Computed values

transition-state theory on r2SCAN+rVV10 predicts that the etch step NF3(g) → 2 F (each on 1 Hf) + NF (on 1 O), with the surface's Hf-O parted (NF3 breaking its N-F bond) on bare amorphous HfO2 (1.19 nm² cell) (remark: not checked against measurements; one patch of a glass that a learned potential made) has a log10 of the reaction rate per free site (s⁻¹) from the gas at 1 Torr and 600 °C of 4.6. G0W0@ωB97X-D3(BJ)//ωB97X-D3(BJ) predicts that gaseous Mo(OAc)2 (name: bis(acetato)molybdenum) (remark: not checked against measurements) has an ionization energy of occupied level 1, counted from the highest, degenerate levels grouped of 8.2 eV, an ionization energy of occupied level 2, counted from the highest, degenerate levels grouped of 8.3 eV, an ionization energy of occupied level 3, counted from the highest, degenerate levels grouped of 8.7 eV, an ionization energy of occupied level 4, counted from the highest, degenerate levels grouped of 11.0 eV, an ionization energy of occupied level 5, counted from the highest, degenerate levels grouped of 11.4 eV and an ionization energy of occupied level 6, counted from the highest, degenerate levels grouped of 11.8 eV. HISS predicts that Al on Hf's site near the interface of monoclinic HfO2(001) on amorphous SiO2 (depth 0.6 Å into m-HfO2 measured from interface 2, 7 O neighbours) (remark: one site in one model; the same calculation in HSE06 missed its lab check) has a 0/-1 transition energy with respect to the valence-band top of monoclinic HfO2 of 1.47 eV. DD-PBE0 on r2SCAN geometries predicts that an additional cobalt atom in the amorphous Na2Si2O5 matrix (EF = (E_VBM + E_CBM)/2) (remark: not checked against measurements; a learned potential made the glass) has a lowest-energy charge state of 2 e. r²SCAN predicts that the 13 O atoms (those within 4 Å of the defect) at interstitial H (charge -1; as H on metal; nearest metals In at 1.8 Å, Zn at 2.7 Å, In at 2.9 Å, In at 3.3 Å and Ga at 3.3 Å) in a-InGaZnO (In:Ga:Zn = 10:1:1) (remark: not checked against measurements; a learned potential made the glass; the structure isn't a minimum in HSE06; usually not the lowest form at this charge; without the cell's charged background, about 0.2 eV higher per unit of positive charge) has an initial-state contribution to the mean oxygen 1s binding-energy shift from the same atoms in the absence of the defect of -0.17 eV. LAK on r2SCAN geometries predicts that Ta-doped cubic SrTiO3 (Pm-3m) with 12.5% of the Ti sites substituted (2.1×10²¹ cm⁻³) (periodic charge-neutral doping, pristine r2SCAN lattice constants, SOC not included) (remark: not checked against measurements; forms that distort the whole host were lower) has a mean E − E_VBM of the Ta d level in the CB of 5.56 eV, a conduction-band Ta d-level bottom (VBM set to zero) of 5.21 eV, a Ta d-level top in the CB (relative to VBM) of 5.95 eV, an occupied fraction of the conduction-band tantalum d level of 0.0 % and a Ta site-projected character of the CB-resonant Ta d state of 58 %. DD-PBE0 on HSE06 geometries predicts that an O vacancy defect next to a Ga dopant on an Al site in theta-Al2O3 (charge -1, spin 1/2, on the Al site with 4 O at a mean 1.77 Å and the O site with 3 Al at a mean 1.79 Å, about C1 symmetry, nucleus: Al with 5 O at 1.89 to 2.05 Å, with the most spin) has a ∫(ρ↑ − ρ↓) dV over the atom's Voronoi cell of 0.284 electrons. DD-r2SCAN gives an O vacancy defect next to an Y dopant on a Zr site in monoclinic ZrO2 in P2_1/c (energetically preferred configuration in each charge state) (remark: not checked against measurements) a lowest of the three principal elastic dipole components, charge -1, Fermi level pinned to the VBM (positive = lattice dilation) of 4.2 eV, a middle eigenvalue of the elastic dipole tensor, charge state -1, EF at the valence band maximum (positive for lattice expansion) of 5.5 eV and a largest principal elastic dipole component, q = -1, Fermi level referenced to and set at the VBM (positive sign for lattice dilation) of 10.0 eV. r2SCAN+rVV10 gives the etch step *GaBr + HBr(g) → *GaBr-Br + H (on 1 Sb), where Br is shared with Ga (HBr splitting its H-Br bond; once the site has reacted with 1 HBr) on clean (110) facet of GaSb (supercell cross-section 1.58 nm²) (remark: not checked against measurements) a ΔE (separated reactants → product) of -0.41 eV. HSE predicts that N on O's site with added H near the interface of amorphous Al2O3 on amorphous In3GaZn2O8 (2.4 Å into the amorphous In3GaZn2O8 from interface 1) (remark: one site in one model; shallow levels aren't counted; the passivant doesn't stay bonded at the defect; includes a wider rearrangement of the stack; a more oxidized form may be more stable; its depth differs with its charge) has an energetically favored charge state with the Fermi level at the top of the valence band of amorphous In3GaZn2O8 of 6 e and a stable charge state at the CBM of amorphous In3GaZn2O8 of 0.00 e. r2SCAN ΔSCF on r2SCAN+rVV10 geometries predicts that a Cl atom (bonded to Mo, and to 2 Co of the surface; one of 2 alike) of intact adsorbed MoOCl4 on bare Co(0001) (coverage 1.19 per nm²) (remark: not checked against measurements; at best metastable, as a reacted form is lower) has a Cl 2p3/2 BE shift (after adding the work function of the surface without adsorbates, reference: Cl attached to Mo in MoOCl4 vapor) of -1.98 eV, a Cl 2p3/2 BE shift, initial-state part (adsorbate-free surface WF added, reference: Cl bonded to Mo in gas-phase MoOCl4) of 0.46 eV and a Cl 2p3/2 BE shift due to final-state effects, referenced to Cl bound to Mo in MoOCl4 vapor (WF of the adsorbate-free surface added to the BE) of -2.44 eV. HSE06 on r2SCAN geometries predicts that a Ga atom (bonded to 4 O at 1.82 to 1.94 Å) in amorphous indium gallium oxide with an atomic In:Ga ratio of 1:5 (quenched structure 8, no defects) (remark: such values missed their lab check; a learned potential made the glass) has a C_Q(⁷¹Ga) of 15.9 MHz.